First-principles data

TcTe2 in C2/m by vdW-DF-cx => ρ 8.11 g/cm^3, E_hull (compound itself excluded from the hull) 85 meV/atom, N(EF) 0.34 per eV per atom; vs lab value: TcTe2 (monoclinic): density 7.89 g/cm³ (calculated from lattice constants)
CaLaAgSeS2 in Pnma by DFT (r2SCAN) => ρ 5.07 g/cm^3, E_hull (compound itself excluded from the hull) 50 meV/atom, atomisation energy per atom 4.72 eV atom⁻¹
CaSnN2 in Pca21 by r2SCAN+rVV10 => ρ 4.90 g/cm^3, E_hull (compound itself excluded from the hull) 91 meV/atom, atomisation energy per atom 4.43 eV atom⁻¹
MoS2 in R-3m by r2SCAN+rVV10 => ρ 4.88 g/cm^3, E_hull (compound itself excluded from the hull) -256 meV/atom, atomisation energy per atom 5.04 eV atom⁻¹; vs lab value: MoS2 (P63/mmc): cohesive energy 5.13 eV per atom (heats of formation); MoS2 (hexagonal, molybdenite, P63/mmc): density 5.06 g/cm³ (288 K)
CsCuO in P21/c by r2SCAN+U => ρ 4.84 g/cm^3, E_hull (compound itself excluded from the hull) 15 meV/atom
BeZn3Al4Sb4Te4 in Pm by r2SCAN+rVV10 => ρ 4.87 g/cm^3, E_hull (compound itself excluded from the hull) 15 meV/atom, atomisation energy per atom 3.18 eV atom⁻¹
SnGeTe2 in R3m by r2SCAN+rVV10 => ρ 6.28 g/cm^3, E_hull (compound itself excluded from the hull) 28 meV/atom, atomisation energy per atom 3.28 eV atom⁻¹
Zr2B2C in R-3m by DFT (PBEsol) => ρ 6.44 g/cm^3, E_hull (compound itself excluded from the hull) 25 meV/atom, N(EF) 0.09 per eV per atom
Ba2BiH2 in I4/mmm by r2SCAN+rVV10 => ρ 5.84 g/cm^3, E_hull (compound itself excluded from the hull) 26 meV/atom, atomisation energy per atom 3.15 eV atom⁻¹, N(EF) 0.20 per eV per atom
NaBeP in P-6m2 by r2SCAN+rVV10 => ρ 2.03 g/cm^3, E_hull (compound itself excluded from the hull) 24 meV/atom, atomisation energy per atom 3.41 eV atom⁻¹
K2HgCl4 in Pbam by r2SCAN+rVV10 => ρ 3.54 g/cm^3, E_hull (compound itself excluded from the hull) 4 meV/atom, atomisation energy per atom 2.81 eV atom⁻¹
NbVO5 in Cc by r2SCAN+U => ρ 3.68 g/cm^3, E_hull (compound itself excluded from the hull) 22 meV/atom
Tm2AsS in R-3m by DFT (r2SCAN) => ρ 8.56 g/cm^3, N(EF) 0.282 per eV per atom
Lu4Ti3O12 in P1 by DFT (r2SCAN) => ρ 7.66 g/cm^3, E_hull (compound itself excluded from the hull) 14 meV/atom, atomisation energy per atom 7.08 eV atom⁻¹
Mo7Tc in Im-3m by DFT (r2SCAN) => ρ 10.33 g/cm^3, E_hull (compound itself excluded from the hull) 17 meV/atom, atomisation energy per atom 5.68 eV atom⁻¹, N(EF) 0.71 per eV per atom
FeAu2RhO4 in P2/m by r2SCAN+U => ρ 10.19 g/cm^3, E_hull (compound itself excluded from the hull) 36 meV/atom